DFT results

Calculations on orthorhombic ScRuNiZn in Pmmm, orthorhombic with PET-OMat-S (machine-learned potential) yield a Voigt–Reuss–Hill shear modulus of 57.78 GPa, an E<sub>VRH</sub> of 152.2 GPa, a VRH Poisson's ratio of 0.317, a longitudinal sound speed in the polycrystalline material of 5.258 km s⁻¹, a polycrystalline transverse sound velocity of 2.722 km s⁻¹ and an elastic Debye temperature θ<sub>D</sub> of 373.1 K.